Bi$_{2}$Sb$_{2}$SeTe$_{5}$, neutral Te-on-Sb antisite (next to 6 Te) in a sheet, 20-atom supercell, elemental reference states by MACE-MPA-0 (machine-learned potential) → formation energy 0.84 eV
PZT 50/50 (Pb$_{2}$ZrTiO$_{6}$) (#8), neutral Pb vacancy defect (site 1 of 2), 30-atom supercell, elemental reference states by SevenNet-l3i5+D3(BJ) (machine-learned potential) → formation energy 4.04 eV
Co3NiSi8 (Pmmm), neutral Co vacancy (site 2 of 2), 24-atom cell, from the pure elements by SevenNet-0 (machine-learned potential) → formation energy 1.91 eV
α-germanium telluride (#160), neutral Ge self-interstitial, -1.6% biaxial (0001) strain, 32-atom supercell, Te-rich conditions by PBEsol → formation energy 2.54 eV
TaNbC (#156), neutral Nb vacancy defect, 27-atom supercell, elemental reference states by PBEsol → formation energy 5.37 eV
LuAgV4O12 (P-1), neutral O vacancy (site 6 of 6), 36-atom cell, from the pure elements by r2SCAN (remark: doubtful: it includes the strain energy of another functional's geometry) → formation energy 3.87 eV
Cs2PtCl3F3 (Fmm2, orthorhombic), neutral Cl monovacancy (site 2 of 2), 36-atom cell, from the pure elements by PET-OMat-S (machine-learned potential) → formation energy 2.15 eV
InGaAlAs$_{3}$ (#25), neutral Ga vacancy defect, 24-atom supercell, elemental reference states by revPBE (remark: doubtful: it includes the strain energy of another functional's geometry) → formation energy 2.39 eV